DFT results

r2SCAN predicts that Ti$_{6}$Co$_{2}$Zn intermetallic (space group Immm, #71) has an average net Bader charge per Ti atom of 0.91 e, an average net Bader charge per Co atom of -1.96 e and an average net Bader charge per Zn atom of -1.56 e.
r2SCAN gives Zn$_{5}$Ga$_{4}$Al intermetallic (space group Pmmn, #59) an average net Bader charge per Zn atom of -0.08 e, an average net Bader charge per Ga atom of -0.13 e and an average net Bader charge per Al atom of 0.92 e.
r2SCAN gives La$_{3}$In$_{2}$Al$_{2}$ intermetallic (space group C2/m, #12) an average net Bader charge per La atom of 1.30 e, an average net Bader charge per In atom of -1.32 e and an average net Bader charge per Al atom of -0.63 e.
r²SCAN+rVV10 gives francium potassium gold antimonide (FrK$_{2}$Au$_{3}$Sb$_{2}$) (space group R-3m, #166) an average net Bader charge per Fr atom of 0.72 e, an average net Bader charge per K atom of 0.78 e, an average net Bader charge per Au atom of -0.53 e and an average net Bader charge per Sb atom of -0.35 e.
r2SCAN predicts that LiCe3S6 (space group Cmc21) has an average net Bader charge per Li atom of 0.89 e, an average net Bader charge per Ce atom of 1.97 e and an average net Bader charge per S atom of -1.13 e.
r2SCAN gives lithium strontium neptunium oxide (LiSrNpO$_{5}$) (space group C2/c, #15) an average net Bader charge per Li atom of 0.91 e, an average net Bader charge per Sr atom of 1.67 e, an average net Bader charge per Np atom of 2.93 e and an average net Bader charge per O atom of -1.10 e.
r²SCAN+rVV10 gives SrPb3Se4 (space group I4/mmm) an average net Bader charge per Sr atom of 1.50 e, an average net Bader charge per Pb atom of 0.94 e and an average net Bader charge per Se atom of -1.08 e.
r²SCAN+U predicts that Y2CoRhO6 (space group P21/c) has an average net Bader charge per Y atom of 2.24 e, an average net Bader charge per Co atom of 1.49 e, an average net Bader charge per Rh atom of 1.31 e and an average net Bader charge per O atom of -1.21 e.
r2SCAN predicts that Sc$_{4}$HfCu$_{5}$ intermetallic (space group P4/mmm, #123) has an average net Bader charge per Sc atom of 1.49 e, an average net Bader charge per Hf atom of 1.33 e and an average net Bader charge per Cu atom of -1.46 e.
r2SCAN predicts that Ba$_{5}$AgGa$_{2}$ intermetallic (space group I4/mcm, #140) has an average net Bader charge per Ba atom of 0.92 e, an average net Bader charge per Ag atom of -1.66 e and an average net Bader charge per Ga atom of -1.43 e.
r²SCAN+U predicts that Ca$_{2}$Mn(BO$_{3}$)$_{2}$ (space group C2/m, #12) has an average net Bader charge per Ca atom of 1.63 e, an average net Bader charge per Mn atom of 1.56 e, an average net Bader charge per B atom of 2.39 e and an average net Bader charge per O atom of -1.60 e.
r2SCAN gives Na$_{3}$Al$_{2}$(PO$_{4}$)$_{2}$F$_{3}$ (space group Cmc2$_{1}$, #36) an average net Bader charge per Na atom of 0.90 e, an average net Bader charge per Al atom of 2.63 e, an average net Bader charge per P atom of 3.91 e, an average net Bader charge per O atom of -1.63 e and an average net Bader charge per F atom of -0.90 e.